1. bare TiN(100), surface Ti atom (bonded to 5 N, and to N of the adsorbate; 0.1 Å below the adsorbate-free surface's top heavy atom; one of 2 alike) beside intact adsorbed N2H4, coverage 0.86 per nm²: RPBE ΔSCF on r2SCAN+rVV10 geometries (remark: its lab check passed, but had no case like this; the hole is probably overscreened in this small cell) core-level Ti 2p3/2 binding-energy shift (relative to the substrate's own line) 0.10 eV
2. reaction Ru(tmm)(CO)* → Ru(tmm)* + CO* on Ru/Si-terminated CsCl-type RuSi(110), tmm: trimethylenemethane: RPBE//rev-vdW-DF2 activation barrier from the adsorbed reactant 0.29 eV